* Cu2CdSiS2Se2 (Fmm2): HSE06 volume per atom 21 Å^3/atom
* HgAlSCl (P3m1): HSE06 volume per atom 30 Å^3/atom